DFT results

Compound & Space group & Case & Functional & Result \\
\hline
CuHfSi$_{2}$ & P4/nmm, #129 & (113) slab & r2SCAN+rVV10 & specific surface energy 1.98 J m⁻² \\
Eu7Er8NbTe16 & R-3m & - & r2SCAN+rVV10 & bulk modulus K 57 GPa \\